| crystal | case | theory | remark | segregation energy of the defect from the NiSi₂ lattice interior (negative = trapped at the boundary) [eV] |
|---|---|---|---|---|
| diffusion of the interstitial C along the Σ5 (310)[001] symmetric tilt grain boundary in fluorite NiSi2 | - | GGA-PBEsol | not checked against measurements | -2.19 |
| diffusion of the interstitial C along the coincidence interface of Si-terminated NiSi2(111) with Ta-terminated WC-type TaN(0001) | 7:12 coincidence cell, rotation angle 10.9°, TaN strained by -1% and -1% | GGA-PBEsol | the same calculation in r2SCAN missed its lab check; an idealized interface | -2.64 |
| diffusion of the interstitial C along the coincidence interface of Si-terminated NiSi2(111) with Si-terminated 3C-SiC(111) | 9:13 coincidence cell, rotation angle 13.9°, SiC strained by 2.9% and 2.9% | GGA-PBEsol | the same calculation in r2SCAN missed its lab check; an idealized interface; some host atoms leave their sites in the lowest form | -1.62 |